Simulation summary

## BaSr5Zr6O18 (space group P-6m2)
PBEsol results
m_e*: 0.64 m_0

## La3InCu4O8 (space group R-3m, no. 166)
PBEsol results
m_e*: 0.46 m_0

## ordered AgCdI2.5Cl0.5 (space group Cm, no. 8)
r2SCAN results
m_e*: 0.28 m_0

## KAl2F7 (space group Cmmm, no. 65)
r2SCAN results
m_e*: 0.53 m_0

## VNO2F6 (space group Cmmm, no. 65)
LDA results
remark: doubtful
m_e*: 5.15 m_0

## MgHg2S3 (space group Cmc2_1, no. 36)
BLYP results
m_e*: 0.10 m_0

## ordered K2S0.5Se0.5 (space group P4/mmm, no. 123)
HSE06 results
m_e*: 0.35 m_0

## AgCuZnGeS4 (space group I-4, no. 82)
HSE06 results
m_e*: 0.20 m_0

## Bi4S3SeTe2 (space group R3m)
HSE06+D3(BJ) results
m_e*: 0.98 m_0

## CaGeTe2 (space group R-3m, no. 166)
r2SCAN results
m_e*: 0.25 m_0

## ordered Cd0.6Hg0.4Se0.6Te0.4 (space group Cm, no. 8)
HISS results
m_e*: 0.08 m_0

## Ca2PdSe (space group R-3m, no. 166)
PBEsol results
m_e*: 0.09 m_0